Simulation summary

InBN2 [#115], uniaxially strained by +1.5% along [110] | DFT-LDA | mean atomic volume: 9.8 Å³ per atom
antiperovskite MgCNi3, (001) biaxial strain, ε = -2.4% | SCAN | electronic density of states near the Fermi level (within about 0.2 eV): 0.807 states/eV per atom
PbSi2CGe2 [P3m1] | PET-MAD-S 1.6 (machine-learned potential) | mean atomic volume: 18.6 Å³ per atom
BaPbV2Se6 [#187], pressurized to 6 GPa | DFT (PBEsol) | theoretical electronic band gap: 0.00 eV
ordered Mg0.5Cd0.25Zn0.25O [#156], (11-20)-plane biaxial strain: +3.6%, cell clamped out of plane | DFT-LDA | strain-induced change in total energy: 26.78 meV per atom | average of the two in-plane principal stresses (tension taken as positive): 8.868 GPa
ScGaO3 [#12] | SevenNet-0 (machine-learned potential) | heat of formation: -2.75 eV atom⁻¹
ordered MnSe0.5Te0.5 [#10] | revTPSS | largest local spin magnetic moment μ_spin: 4.228 μB
CdMgBr2I2 [Pmm2] | PBE+D3(BJ) | electron effective mass m*: 0.33 m_0